Calculated properties

[r²SCAN+rVV10] C6Al2Cl10N2Te4 (P-1): calculated energy band gap = 0.5 eV
[DFT (PBEsol)] MgIn2HfO6 (R-3), -1.5% uniaxial strain along [1-100], other dimensions held: calculated energy band gap = 2.6 eV